Simulation summary

Q: What does r2SCAN give for Si-terminated C40 TaSi$_2$(10-11) with a flat, clean surface (cut with its top layer 0.50 Å above the next (Si/Ta) layer, primitive surface cell) (remark: not checked against measurements)?
A: The electron band-switching probability on reflection is 0.18.

Q: What does r2SCAN give for D022 Al3Ta(112) with a flat, clean surface (minimal surface repeat unit) (remark: not checked against measurements)?
A: The electron band-switching probability on reflection is 0.15.

Task: estimate the r2SCAN result for Rh-terminated RhAl(111) surface, CsCl structure type, atomically flat and clean (minimal surface repeat unit) (remark: not checked against measurements).
Answer: electron band-switching probability on reflection 0.05

Task: estimate the r2SCAN result for Si-terminated fluorite CoSi2(111) with an ordered adlayer of one H atom per primitive surface cell (as-cut spacing of 0.77 Å from the top layer to the (Co) layer below, primitive surface cell) (remark: not checked against measurements; the layer's order was imposed; the layer has no moiré or disorder to scatter from).
Answer: electron band-switching probability on reflection 0.46

Q: What does r2SCAN give for Al-terminated I4/mmm-Al$_4$Ca(001) surface, atomically flat and clean (cut with its top layer 1.53 Å above the next (Al) layer, termination variant 1, primitive surface cell) (remark: not checked against measurements)?
A: The electron band-switching probability on reflection is 0.04.

Q: What does r2SCAN give for Al-terminated C2/m-Al$_8$Mo$_3$(100) surface, atomically flat and clean (cut with its top layer 0.37 Å above the next (Al) layer, termination variant 1, primitive surface cell, cell with β = 101°) (remark: not checked against measurements)?
A: The electron band-switching probability on reflection is 0.03.

Q: What does r2SCAN give for Pd/Si-terminated Fe2P-type Pd2Si(10-10) with a flat, clean surface (primitive surface cell) (remark: not checked against measurements)?
A: The electron band-switching probability on reflection is 0.32.

Task: estimate the r2SCAN result for Si-terminated IrSi(001) surface, MnP structure type, atomically flat and clean (as-cut spacing of 0.79 Å from the top layer to the (Si) layer below, primitive surface cell) (remark: not checked against measurements).
Answer: electron band-switching probability on reflection 0.16

Q: What does r2SCAN give for Ni-terminated NiSi(101) surface, MnP structure type, atomically flat and clean (as-cut spacing of 0.21 Å from the top layer to the (Si) layer below, primitive surface cell) (remark: not checked against measurements)?
A: The electron band-switching probability on reflection is 0.37.

Task: estimate the r2SCAN result for clean, atomically flat CsCl-type ScAl(110) surface (minimal surface repeat unit) (remark: not checked against measurements; the bare face reconstructs in a wider cell).
Answer: electron band-switching probability on reflection 0.00

Task: estimate the r2SCAN result for Si-terminated C11b MoSi2(001) with a flat, clean surface (cut with its top layer 1.33 Å above the next (Si) layer, primitive surface cell) (remark: not checked against measurements).
Answer: electron band-switching probability on reflection 0.00

Q: What does r2SCAN give for Ni/Si-terminated L12 Ni3Si(100) with a flat, clean surface (primitive surface cell) (remark: not checked against measurements)?
A: The electron band-switching probability on reflection is 0.10.

Task: estimate the r2SCAN result for Al-terminated Ru$_2$Al$_3$(001) surface, Os$_2$Al$_3$ structure type, atomically flat and clean (as-cut spacing of 1.51 Å from the top layer to the (Ru) layer below, primitive surface cell) (remark: not checked against measurements).
Answer: electron band-switching probability on reflection 0.00

Task: estimate the r2SCAN result for Al-terminated D022 Al3Nb(101) with a flat, clean surface (as-cut spacing of 0.88 Å from the top layer to the (Nb) layer below, primitive surface cell) (remark: not checked against measurements).
Answer: electron band-switching probability on reflection 0.09

Q: What does r2SCAN give for fcc Rh(111) with a flat, clean surface (primitive surface cell) (remark: not checked against measurements)?
A: The electron band-switching probability on reflection is 0.29.

Q: What does r2SCAN give for Si-terminated B20 RhSi(110) with a flat, clean surface (cut with its top layer 0.61 Å above the next (Rh/Si) layer, primitive surface cell) (remark: not checked against measurements; leaves out conduction by topological surface states)?
A: The electron band-switching probability on reflection is 0.28.